Simulation summary

DFT-HSE06 gives Zn<sub>3</sub>Zr<sub>2</sub>Ti (P4/mmm) a lowest optical-branch frequency at the BZ center (negative for an imaginary mode) of 104.4 cm-1.
DFT-HSE06 predicts that TaLi<sub>3</sub>Se<sub>2</sub>Te<sub>2</sub> (Cmm2) has a calculated bandgap energy of 2.8 eV.